sinoite (Si<sub>2</sub>N<sub>2</sub>O), P<sub>Si</sub>-P<sub>Si</sub> complex, charge -1, spin 1/2, about C1 symmetry, nucleus: Si with 1 O at 1.63 Å and 3 N at 1.71 to 1.74 Å, 2.98 Å from the atom with the most spin
functional: HSE06
remark: this charge is never the stable one; the isotropic part lacks core polarization
isotropic ²⁹Si hyperfine coupling a: -55.2 MHz
axial ²⁹Si hyperfine coupling b (A∥ = a + 2b): -2.66 MHz

rutile GeO<sub>2</sub>, As<sub>Ge</sub>-Si<sub>Ge</sub> complex, charge 0, spin 1/2, about C2v symmetry, nucleus: Si with 6 O at 1.78 to 1.86 Å, part of the defect, 2.86 Å from the atom with the most spin
functional: HSE06
remark: this charge is never the stable one; the isotropic part lacks core polarization
isotropic ²⁹Si hyperfine coupling a: -17.8 MHz
axial ²⁹Si hyperfine coupling b (A∥ = a + 2b): 0.26 MHz

diamond cubic Si (space group Fd-3m), Ga on Si's site next to interstitial Mn, charge 0, spin 2, about Cs symmetry, nucleus: Si with 4 Si at 2.36 to 2.42 Å and 1 Mn at 2.74 Å, 2.74 Å from the atom with the most spin
functional: HSE06
remark: the isotropic part lacks core polarization
isotropic ²⁹Si hyperfine coupling a: -4.39 MHz
axial ²⁹Si hyperfine coupling b (A∥ = a + 2b): -1.46 MHz

4H-SiC (space group P6<sub>3</sub>mc), S<sub>C</sub>-V<sub>Si</sub> complex, 4H polytype, charge -1, spin 1/2, on the hexagonal site of C and the quasi-cubic site of Si, about C1 symmetry, nucleus: Si with 4 C at 1.85 to 1.89 Å, 1.85 Å from the atom with the most spin
functional: r2SCAN on HSE06 geometries
remark: the isotropic part lacks core polarization
isotropic ²⁹Si hyperfine coupling a: 31.5 MHz
axial ²⁹Si hyperfine coupling b (A∥ = a + 2b): 1.40 MHz

monoclinic HfO2 (space group P21/c), Ca on Hf's site next to Si on Hf's site, charge -1, spin 1/2, about C1 symmetry, nucleus: Si with 5 O at 1.67 to 1.84 Å, part of the defect, 1.73 Å from the atom with the most spin
functional: DD-PBE0 on HSE06 geometries
remark: this charge is never the stable one; the isotropic part lacks core polarization
isotropic ²⁹Si hyperfine coupling a: 19.5 MHz
axial ²⁹Si hyperfine coupling b (A∥ = a + 2b): -0.46 MHz

zinc-blende SiGe (space group F-43m), Ga on Si's site next to interstitial H, an ordered alloy, charge -1, spin 1/2, about Cs symmetry, nucleus: Si with 4 Ge at 2.38 to 2.40 Å, 8.23 Å from the atom with the most spin
functional: HSE06
remark: this charge is never the stable one; probably depends on the cell's size; the isotropic part lacks core polarization
isotropic ²⁹Si hyperfine coupling a: -20.4 MHz
axial ²⁹Si hyperfine coupling b (A∥ = a + 2b): -0.85 MHz

beta-Si<sub>3</sub>N<sub>4</sub>, Cd<sub>Si</sub>, charge -1, spin 1/2, about Cs symmetry, nucleus: Si with 4 N at 1.73 to 1.74 Å, 3.3 Å from the atom with the most spin, mean of 2 alike
functional: HSE06
remark: the isotropic part lacks core polarization
isotropic ²⁹Si hyperfine coupling a: 2.59 MHz
axial ²⁹Si hyperfine coupling b (A∥ = a + 2b): -0.47 MHz

quartz (SiO<sub>2</sub>) (space group P3<sub>2</sub>21), Al<sub>Si</sub>-S<sub>O</sub> complex, charge 0, spin 1/2, about C1 symmetry, nucleus: Si with 3 O at 1.59 to 1.60 Å and 1 S at 2.12 Å, 2.12 Å from the atom with the most spin
functional: PBEsol on HSE06 geometries
remark: the isotropic part lacks core polarization
isotropic ²⁹Si hyperfine coupling a: 22.6 MHz
axial ²⁹Si hyperfine coupling b (A∥ = a + 2b): 0.43 MHz